[r2SCAN+rVV10] Ir2NiGe4 in C2/m, (110) surface, 10.1 Å film: work function = 4.9 eV
[r2SCAN+SOC] hexagonal Laves phase Ir2Mg, (10-10) surface, 8.9 Å film: work function = 4.2 eV
[r2SCAN+rVV10] Nb5Ni in Cmmm, (100) surface, 9.1 Å film: work function = 4.5 eV
[r2SCAN+rVV10] Co3Pt4Cu in P4/mmm, (110) surface, 9.5 Å film: work function = 5.1 eV
[HSE06] GaLa3O in P4/mmm, tetragonal, (110) surface, 5.3 Å film: work function = 2.7 eV
[r2SCAN] CoFe2Ni4 in I4/mmm, tetragonal, (110) surface, 3.5 Å film: work function = 4.7 eV
[vdW-DF-cx] GeLaNPd in P4/nmm, tetragonal, (100) surface, 7.9 Å film: work function = 2.7 eV
[LDA] CuNi2Ru in P4/mmm, tetragonal, (110) surface, 3.6 Å film: work function = 5.0 eV
[r2SCAN] NSb2Sr4, (100) film, about 10 Å thick (on the ordered crystal's own axes): work function = 3.6 eV
[vdW-DF3-opt1] Ta6Ru5Rh in C2/m, (100) surface, 18.7 Å film: work function = 4.7 eV
[PBEsol] C2TaV, (100) film, about 13 Å thick, with Nb for the outermost V: work function = 3.7 eV
[PBEsol] NbSbTi2, (110) film, about 10 Å thick (on the ordered crystal's own axes), with As for the outermost Sb: work function = 4.2 eV